Simulation summary

## Mg$_{2}$TiSiO$_{6}$ (space group R$\bar{3}$, No. 148), R$\bar{3}$ chemical order, 100% hetero-pairs
SevenNet-0 (machine-learned potential) results
shear modulus (Hill average): 75.42 GPa
Young's modulus (Hill average): 197.0 GPa
highest zone-centre vibration of the computed cell: 807.3 cm⁻¹
energy relative to the R3 order: 6.640 meV/atom
Poisson's ratio (Hill average): 0.306
longitudinal speed of sound in a polycrystal: 8.506 km/s

## FeZn (space group Pm$\bar{3}$m, No. 221)
PET-OMat-S (machine-learned potential) results
remark: without LO-TO splitting
top optical phonon: 251 cm⁻¹

## BiGaPSb (space group Pmm2)
DFT (PBEsol) results
density: 6.684 g/cm³
mean distance to the nearest neighbour: 2.611 Å
lattice constant a: 4.068 Å
lattice constant b: 5.390 Å
lattice constant c: 4.888 Å
mean distance from the Bi site to its 4 nearest neighbours: 2.838 Å

## ordered In$_{0.75}$Ga$_{0.25}$S (space group I$\bar{4}$2m, No. 121)
r2SCAN meta-GGA results
remark: without LO-TO splitting
top optical phonon: 359 cm⁻¹